Simulation summary

Cd2AsCl (P3m1), -1.2% equibiaxial strain in (0001); PBE (remark: without LO-TO splitting); top zone-centre optical mode: 217 cm⁻¹
BiTiO3 (bismuth titanium oxide) (R3m); PBE; formation energy: -2.00 eV/atom
Ti2NbN3 (Immm), +0.75% biaxial strain in the (001) plane; PBEsol; volume per atom: 9.8 Å3/atom
Cu4GaNbO8 (I-4m2); PBEsol; volume per atom: 11.4 Å3/atom